First-principles data

According to MACE-MPA-0+D3(BJ) (machine-learned potential), Bi2 O2 Se1 in I4/mmm, #139 (+1.5% uniaxial strain along [001]) has a minimum optical phonon frequency ω_min at the Γ point (imaginary modes negative) of 54.14 1/cm.

At the DFT-PBEsol level, Cl3 K2 Na1 in P-3m1, #164 (-1.5% biaxial strain in the (0001) plane) shows a minimum optical phonon frequency ω_min at the Γ point (imaginary modes negative) of 77.76 1/cm, a mean electronic dielectric constant ε∞ of 2.474, a zero-frequency electronic refractive index (directional average) of 1.573 and a double refraction (ne − no) of 0.006.

According to DFT-PBE, N4 Si3 in I-43d, #220 (on the lattice of Ge3N4) has a minimum optical phonon frequency ω_min at the Γ point (imaginary modes negative) of 272.7 1/cm and a mean electronic dielectric constant ε∞ of 5.238. When unstrained N4 Si3 (amorphous) is measured, the electronic permittivity is 3.8.

At the PET-OMat-S (machine-learned potential) level, Ga2 Li1 Na1 Se4 in C222_1, #20 shows a minimum optical phonon frequency ω_min at the Γ point (imaginary modes negative) of 23.48 1/cm.

According to PBE+D3(BJ), Al3 As3 B1 Sb1 in Ima2, #46 has a minimum optical phonon frequency ω_min at the Γ point (imaginary modes negative) of 57.86 1/cm.

According to DFT-PBE, rock-salt BaS in Fm-3m (+1.5% biaxial strain in the (001) plane) has a minimum optical phonon frequency ω_min at the Γ point (imaginary modes negative) of 118.5 1/cm and a mean electronic dielectric constant ε∞ of 4.705. In experiments on unstrained BaS (rock-salt, Fm-3m), the electronic permittivity is 4.64.

At the DFT-PBEsol level, Al1 Ga1 N1 P1 in P3m1, #156 (+1.2% uniaxial strain along [11-20]) shows a minimum optical phonon frequency ω_min at the Γ point (imaginary modes negative) of 108.3 1/cm.

According to DFT-PBEsol, Al1 Ga1 In1 P3 in P6_3mc, #186 has a minimum optical phonon frequency ω_min at the Γ point (imaginary modes negative) of 37.97 1/cm.